| Formula | Space group | System | Theory | Lowest optical phonon at the zone centre (negative if imaginary) [cm⁻¹] |
|---|---|---|---|---|
| zinc-blende ZnS | F-43m | [001], [110] shear strain component = +1.5% | PET-MAD-S 1.6 (machine-learned potential) | 275.4 |
| tetragonal ZrS2 | P42/nmc | - | PBE | -65.54 |
| K2ClBr | R-3m | -0.5% biaxial strain in the (0001) plane | PBEsol | 85.94 |
| CuAu-ordered InGaSb2 | P-4m2 | +3.6% shear strain between [100] and [001] | r2SCAN | 47.40 |
| W2CrO9 | Cmmm | - | SevenNet-0 (machine-learned potential) | -458.2 |
| hexagonal ordered Hg0.5Zn0.5S | P63mc | +2.4% axial strain in the [11-20] direction | WC | 20.47 |
| cubic GdNi3B | Pm-3m | - | MACE-MPA-0 (machine-learned potential) | -75.42 |
| PtSe2 | - | 2D sheet | r2SCAN | 178.0 |
| hexagonal-diamond Ge | - | - | PBEsol | 59.58 |
| HfZrN2 | P-6m2 | - | PET-MAD-S 1.6 (machine-learned potential) | 154.6 |
| VCoSi | F-43m | - | PBE | 293.8 |
| tetragonal CuIn2SbS2 | I-4m2 | - | PBE+D3(BJ) | -40.20 |
| tetragonal BaTiO3 | P4mm | at 4 GPa | PET-OMAD-S (machine-learned potential) | -93.20 |
| monoclinic Sn4S5Se2Te | Cm | - | PET-MAD-S 1.6 (machine-learned potential) | 53.82 |
| trigonal CdCuAl2 | P-3m1 | - | PBEsol | 84.37 |
| CaLaSn6 | P4/mmm | - | PET-OMAD-S (machine-learned potential) | 45.07 |
| rhombohedral Bi | R-3m | -1.5% biaxial strain in (0001), no Poisson relaxation | PET-OMat-S (machine-learned potential) | 79.41 |
| orthorhombic ordered TaAs0.5P0.5 | Imm2 | +1.5% axial strain in the [010] direction | MACE-MPA-0 (machine-learned potential) | 103.1 |
| tetradymite-type Sb2SeTe2 | R-3m | +1.6% biaxial strain in the (0001) plane, other dimensions held | vdW-DF-C09 | 50.67 |
| trigonal YScGaN3 | P3m1 | - | PET-OMAD-S (machine-learned potential) | 93.95 |
| trigonal Ga2InN3 | P-3m1 | - | PBE | -48.11 |
| hexagonal ordered AlSe0.5S0.5 | P-6m2 | - | PET-OMat-S+D3(BJ) (machine-learned potential) | 25.97 |
| rhombohedral Ga13Ge2 | R-3m | - | PBE | 18.49 |
| tetragonal ordered Mg0.8Zn0.2O | I4/mmm | - | PBE | 130.9 |